{"compound": "Mg3Se2Te", "space_group": "Imm2, no. 44", "method": "LDA", "formation energy [eV/atom]": -1.1}